First-principles data

- monoclinic CuAl6 intermetallic in C2/m, (100)-oriented surface, 16.8 Å film: DFT (PBEsol) density of states within about 0.2 eV of the Fermi level 0.412 states/eV per atom
- cubic TaAg3 intermetallic in Pm-3m, (111)-oriented surface, 9.6 Å film: DFT (PBEsol) density of states within about 0.2 eV of the Fermi level 1.588 states/eV per atom
- rhombohedral TaCu intermetallic in R-3m, (11-20)-oriented surface, 5.5 Å film: DFT (PBEsol) (remark: doubtful) density of states within about 0.2 eV of the Fermi level 0.905 states/eV per atom
- 3R-NbSe2 in R3m, sheet, 3 layers: PBE+D3(BJ) density of states within about 0.2 eV of the Fermi level 0.870 states/eV per atom
- monoclinic Pt2Al9 intermetallic in P2_1/c, (001)-oriented surface, 13.2 Å film: DFT (PBEsol) density of states within about 0.2 eV of the Fermi level 0.309 states/eV per atom
- ZnAl2 in Immm, (001) surface, 16.9 Å film: DFT (PBEsol) density of states within about 0.2 eV of the Fermi level 0.369 states/eV per atom
- (11-20)-oriented hcp elemental rhodium surface, 9.5 Å film: DFT (PBE) density of states within about 0.2 eV of the Fermi level 1.923 states/eV per atom
- hafnium disilicide, (110) surface slab, about 11 Å thick, with Nb for the outermost Hf: r²SCAN+D3(BJ)-ATM+SOC density of states within about 0.2 eV of the Fermi level 0.413 states/eV per atom